DFT results

HfGeMoO$_{6}$ in No. 102; r2SCAN+U; absolute value of the nuclear quadrupole coupling constant of germanium: 8.29 MHz; Ge NQR frequency ν$_{NQR}$ (highest line): 1.38 MHz; main component V$_{zz}$ of the EFG tensor at Mo: -17.5 ×10²¹ V/m²; electric field gradient asymmetry η at the molybdenum nucleus: 0.69; absolute value of the nuclear quadrupole coupling constant of molybdenum: 9.31 MHz; Mo NQR frequency ν$_{NQR}$ (highest line): 2.59 MHz
SrPbSn2Br8 in P2/m; r2SCAN+rVV10 shifted to the HSE06 gap; n at 589 nm along the indicatrix axis 42° from the crystallographic c axis: 2.24; RI at 589 nm (along b): 2.26; real part of the refractive index at 589 nm with the electric field 42° off the a axis: 2.29
sodium cerium selenide (NaCeSe$_{4}$) in No. 125; DFT-HSE06; calculated energy gap: 1.41 eV
C$_{18}$H$_{38}$Cl$_{4}$CrO$_{4}$Zn$_{2}$ in No. 2; r2SCAN+rVV10; absolute value of the nuclear quadrupole coupling constant of zinc: 38.2 MHz; Zn NQR frequency ν$_{NQR}$ (highest line): 11.4 MHz